First-principles data

rhombohedral ZnCN₂ in R3m by a calculation of effective masses (r²SCAN on HSE06's structure, without spin-orbit coupling) → minimum eigenvalue of the hole effective-mass tensor 1.26 m0, largest principal effective mass of holes 1.30 m0, VB1–VB2 splitting at the VBM 0.00 eV, minimum vertical separation between the two lowest conduction bands near the CBM (r2SCAN) 4.45 eV, minimum energy spacing between the highest and second-highest valence bands near the band edge 0.00 eV
tetragonal CaLi₂GeO₄ in I4̄2m by a calculation of effective masses (r²SCAN on HSE06's structure, without spin-orbit coupling) → minimum eigenvalue of the hole effective-mass tensor 2.93 m0, largest principal effective mass of holes 3.26 m0, VB1–VB2 splitting at the VBM 0.27 eV, smallest vertical gap to the next band up among states near the conduction band edge 1.95 eV, minimum energy spacing between the highest and second-highest valence bands near the band edge 0.19 eV
orthorhombic AuLi₃S₂ in Ibam by a calculation of effective masses (r²SCAN on HSE06's structure, without spin-orbit coupling) → minimum eigenvalue of the hole effective-mass tensor 0.22 m0, largest principal effective mass of holes 1.32 m0, VB1–VB2 splitting at the VBM 0.40 eV, smallest vertical gap to the next band up among states near the conduction band edge 0.60 eV, minimum energy spacing between the highest and second-highest valence bands near the band edge 0.32 eV
orthorhombic YSeI in Pmmn by a calculation of effective masses (r²SCAN on HSE06+D3's structure, without spin-orbit coupling) → minimum eigenvalue of the hole effective-mass tensor 0.66 m0, largest principal effective mass of holes 1.06 m0, VB1–VB2 splitting at the VBM 0.65 eV, smallest vertical gap to the next band up among states near the conduction band edge 0.00 eV, minimum energy spacing between the highest and second-highest valence bands near the band edge 0.00 eV
hexagonal GaSr₃N₃ in P6₃/m by a calculation of effective masses (r²SCAN on HSE06's structure, without spin-orbit coupling) → minimum eigenvalue of the hole effective-mass tensor 0.72 m0, largest principal effective mass of holes 12.07 m0, VB1–VB2 splitting at the VBM 0.11 eV, smallest vertical gap to the next band up among states near the conduction band edge 1.35 eV, minimum energy spacing between the highest and second-highest valence bands near the band edge 0.00 eV, larger of mean me* and mean mh* at the r²SCAN level 1.94 m0
orthorhombic CuLuPbSe₃ in Cmcm by a calculation of effective masses (r²SCAN on HSE06's structure, without spin-orbit coupling) → minimum eigenvalue of the hole effective-mass tensor 0.45 m0, largest principal effective mass of holes 2.01 m0, VB1–VB2 splitting at the VBM 0.17 eV, smallest vertical gap to the next band up among states near the conduction band edge 0.27 eV, minimum energy spacing between the highest and second-highest valence bands near the band edge 0.02 eV, larger of mean me* and mean mh* at the r²SCAN level 0.89 m0
In2O2(CO3) in Pnma by a calculation of effective masses (r²SCAN on HSE06's structure, without spin-orbit coupling) → minimum eigenvalue of the hole effective-mass tensor 2.06 m0, largest principal effective mass of holes 9.63 m0, VB1–VB2 splitting at the VBM 0.10 eV, minimum vertical separation between the two lowest conduction bands near the CBM (r2SCAN) 0.80 eV, minimum energy spacing between the highest and second-highest valence bands near the band edge 0.00 eV, abs(Ec↑ − Ec↓) 0.00 eV
rhombohedral TlBO₃ in R3̄c by a calculation of effective masses (r²SCAN on HSE06's structure, without spin-orbit coupling) → minimum eigenvalue of the hole effective-mass tensor 1.25 m0, largest principal effective mass of holes 2.30 m0, VB1–VB2 splitting at the VBM 0.81 eV, smallest vertical gap to the next band up among states near the conduction band edge 3.29 eV, minimum energy spacing between the highest and second-highest valence bands near the band edge 0.49 eV